First-principles data

A silver substitutional (Ag_C) in carbon (Fd-3m, No. 227) (charge +1, spin 1, about C3v symmetry, nucleus: C with 3 C at 1.50 Å and 1 Ag at 1.90 Å, 3.03 Å from the atom with the most spin) was studied in DFT-HSE06, where its ¹³C isotropic hyperfine parameter a_iso equals -5.79 MHz, its dipolar ¹³C hyperfine coupling constant T (A∥ = a_iso + 2T) equals -4.68 MHz, its site spin magnetisation (Voronoi-cell integration) equals -0.069 electrons, its net s-electron spin within the atom's projector augmented-wave sphere equals -0.003 electrons and its atomic p spin population ρp (PAW sphere) equals -0.049 electrons.
Interstitial Mo in 4H-SiC (P63mc) (4H polytype, charge +2, spin 1, about Cs symmetry, nucleus: C with 4 Si at 1.85 to 1.89 Å, 4.02 Å from the atom with the most spin, mean of 2 alike) was studied in r2SCAN on HSE06 geometries (remark: the ground state is unsure; in a test radical the isotropic part was over 25% off the all-electron value), where its ¹³C isotropic hyperfine parameter a_iso equals 6.59 MHz and its dipolar ¹³C hyperfine coupling constant T (A∥ = a_iso + 2T) equals 1.10 MHz.